Calculated properties

crystal; system; method; remark; net Sc growth per cycle at 100 °C [atoms/nm²]; net Sc growth per cycle at 200 °C [atoms/nm²]; net Sc growth per cycle at 300 °C [atoms/nm²]; net Sc growth per cycle at 400 °C [atoms/nm²]
thermal ALD of ScSi on Sc/Si-terminated ScSi(010) (axes c < a < b) from Sc(acac)3, then SiH3N(CH3)2; doses: 10 Pa for 2 s then 100 Pa for 10 s, with 5 s purges, acac: acetylacetonate; a mean-field microkinetic model on r²SCAN+rVV10//rev-vdW-DF2 (worse than guessing on published processes); "this model missed its lab check; the model has no silicide that is richer in Si; the precursor already loosens a ligand as it lands; the model has no sink for the precursor's carbon, so any that stays limits growth; no growth of ScSi, with solid SiC favoured; that may be false, as this functional puts deposition too far uphill"; 0.00; 0.00; 0.00; 0.00